Calculated properties

Task: estimate the HSE06 ΔSCF on r²SCAN geometries result for a Ga atom (with a share of the trapped electrons; neighbours O at 1.89, 1.95 and 1.96 Å; nearest metal Ga at 2.49 Å; 2.61 Å from the defect) at interstitial H (charge -1; as a hydroxyl; nearest metals Zn at 2.3 Å, Ga at 2.6 Å, In at 2.7 Å, In at 2.7 Å and In at 2.8 Å) in amorphous In-Ga-Zn oxide (In:Ga:Zn = 1:2:1) (remark: not checked against measurements; a learned potential made the glass; metals trap two of the electrons, and in HSE06 such forms are almost never as stable as charge +1; includes a lasting rearrangement of the glass; without the cell's charged background, about 0.2 eV higher per unit of positive charge).
Answer: Ga 2p binding energy relative to the average for gallium in the defect-free film 0.00 eV

Task: estimate the HSE06 ΔSCF result for a Ga atom (bonded to 4 N at 1.94 to 1.96 Å; 1.9 Å from the defect's centre; 1.6 Å into the Al0.25Ga0.75N from the interface at the N face (000-1) of Al0.25Ga0.75N) at an N dangling bond (backed by three Ga) (charge 0; spin moment 1 μB; 1.2 Å into the Al0.25Ga0.75N from the interface at the N face (000-1) of Al0.25Ga0.75N) in a stack of Al2O3 film on the Al0.25Ga0.75N(0001) substrate (remark: atoms' shifts narrowly missed their lab check; one small model of the interface; the glass has partly ordered; the mean of any spin-split line).
Answer: ΔE_B(Ga 2p) relative to the same atom in the defect-free system -0.04 eV

Task: estimate the r²SCAN ΔSCF result for a Ga atom (neighbours O at 1.82, 1.84, 1.89 and 1.91 Å; nearest metal Ga at 2.95 Å) in amorphous indium-gallium oxide (1:5 In:Ga) (sample 5, generated by quenching, no defect introduced) (remark: not checked against measurements; a learned potential made the glass).
Answer: Ga 2p binding energy relative to the average for gallium in the defect-free film 0.07 eV

Task: estimate the LAK ΔSCF on r²SCAN geometries result for a Ga atom (neighbours O at 1.84, 1.88, 2.05 and 2.08 Å; H at 1.63 Å; nearest metal Zn at 2.89 Å; 1.63 Å from the defect) at an O vacancy holding two H (charge 0; as two H on metals; the missing O was bonded to 2 Ga and 2 Zn; nearest metals Zn at 1.9 Å, Ga at 2.0 Å, Ga at 2.1 Å, Zn at 2.4 Å and Zn at 3.4 Å) in amorphous In-Ga-Zn oxide (In:Ga:Zn = 1:3:2) (remark: not checked against measurements; a learned potential made the glass).
Answer: Ga 2p binding energy relative to the average for gallium in the defect-free film -0.08 eV

Q: What does PBEsol ΔSCF on HSE06 geometries give for a Ga atom (bonded to 3 N at 1.93 to 1.96 Å; 1.9 Å from the defect's centre; 4.4 Å into the GaN from the interface) (the higher in binding energy of 2 such) at an N vacancy (charge +1; 3.4 Å into the GaN from the interface) in a stack of SiO2 film on the GaN(1-100) substrate (remark: atoms' shifts narrowly missed their lab check; one small model of the interface)?
A: The ΔE_B(Ga 2p) relative to the same atom in the defect-free system is 0.45 eV, the Ga 2p core-level shift in the initial-state approximation, with respect to the same atom in the absence of the defect is 0.85 eV and the Ga 2p chemical shift due to final-state effects, relative to the same atom in the defect-free system is -0.40 eV.

Q: What does HSE06 ΔSCF on r²SCAN geometries give for Ca on Ga's site next to S on N's site in wurtzite GaN (P63mc) (charge 0, atom: Ga with 3 N at 1.91 to 1.93 Å and 1 S at 2.23 Å, 2.2 Å from the defect) (remark: such values missed their lab check, which had only other elements)?
A: The Ga 2p BE shift vs. pristine crystal is 0.38 eV.

Task: estimate the HSE06 ΔSCF result for a Ga atom (bonded to 3 N at 1.99 to 2.00 Å; 0.0 Å from the defect's centre; 0.7 Å into the GaN from the interface at the Ga face (0001) of GaN) at a Ga dangling bond (backed by three N) (charge 0; spin moment 1 μB; 0.7 Å into the GaN from the interface at the Ga face (0001) of GaN) in a stack of HfO2 film on the GaN(0001) substrate (remark: atoms' shifts narrowly missed their lab check; one small model of the interface; the mean of any spin-split line).
Answer: E_B(Ga 2p) − ⟨E_B⟩(Ga 2p inside defect-free GaN) -0.19 eV

Task: estimate the r²SCAN ΔSCF result for a Ga atom (neighbours O at 1.83, 1.84, 1.85 and 1.90 Å; nearest metal Zn at 2.73 Å; 3.41 Å from the defect) at interstitial H (charge +1; as a hydroxyl; nearest metals Zn at 2.5 Å, Zn at 2.5 Å, Zn at 2.6 Å, Zn at 2.8 Å and Zn at 2.9 Å) in amorphous Ga-Zn oxide (Ga:Zn = 1:5) (remark: not checked against measurements; a learned potential made the glass; includes a lasting rearrangement of the glass; without the cell's charged background, about 0.2 eV higher per unit of positive charge).
Answer: Ga 2p binding energy relative to the average for gallium in the defect-free film 0.54 eV

Task: estimate the HSE06 ΔSCF on r²SCAN geometries result for a Ga atom (with a share of the trapped electrons; neighbours O at 1.83, 1.91 and 1.91 Å; nearest metal Ga at 2.52 Å; 1.5 Å from the defect) at an O vacancy with one H 2.8 Å away (charge -1; as H on metal; the missing O was bonded to 3 Ga; the metals nearest to the vacant site are Ga at 1.5 Å, Ga at 1.6 Å, Ga at 2.5 Å, Zn at 3.3 Å and Zn at 3.7 Å) in amorphous gallium-zinc oxide (1:2 Ga:Zn) (remark: not checked against measurements; a learned potential made the glass; metals trap two of the electrons, and in HSE06 such forms are almost never as stable as charge +1; without the cell's charged background, about 0.2 eV higher per unit of positive charge).
Answer: Ga 2p binding energy relative to the average for gallium in the defect-free film -0.34 eV

Task: estimate the HSE06 ΔSCF result for a Ga atom (bonded to 4 O at 1.80 to 1.94 Å; 3.7 Å from the defect's centre; 1.1 Å into the amorphous In3GaZn2O8 from the interface) at an O vacancy with added 2 H (charge +4; 0.3 Å into the amorphous In3GaZn2O8 from the interface) in a stack of a-HfO2 on a-In3GaZn2O8 (remark: atoms' shifts narrowly missed their lab check; one small model of the interface; includes a wider rearrangement of the stack; the passivant doesn't stay bonded at the defect).
Answer: ΔE_B(Ga 2p) relative to the same atom in the defect-free system 0.91 eV

Task: estimate the LAK ΔSCF on r²SCAN geometries result for a Ga atom (with a share of the trapped electrons; neighbours O at 1.82, 1.88 and 1.93 Å; nearest metal Ga at 2.44 Å; 5.41 Å from the defect) at interstitial H (charge -1; as a hydroxyl; nearest metals Ga at 2.4 Å, Zn at 2.5 Å, Zn at 2.7 Å, Ga at 3.2 Å and Ga at 3.2 Å) in amorphous gallium-zinc oxide (2:1 Ga:Zn) (remark: not checked against measurements; a learned potential made the glass; metals trap two of the electrons; without the cell's charged background, about 0.2 eV higher per unit of positive charge).
Answer: Ga 2p binding energy relative to the average for gallium in the defect-free film -0.83 eV

Q: What does LAK ΔSCF on r²SCAN geometries give for a Ga atom (neighbours O at 1.82, 1.86, 1.89 and 1.94 Å; nearest metal In at 3.01 Å; 1.73 Å from the defect) at an O vacancy (charge +2; the missing O was bonded to 3 Ga; nearest metals Ga at 1.7 Å, Ga at 2.3 Å, Ga at 2.3 Å, Ga at 3.4 Å and Ga at 3.6 Å) in amorphous In-Ga-Zn-O (In:Ga:Zn = 1:4:1) (remark: not checked against measurements; a learned potential made the glass; without the cell's charged background, about 0.2 eV higher per unit of positive charge)?
A: The Ga 2p binding energy relative to the average for gallium in the defect-free film is 0.40 eV.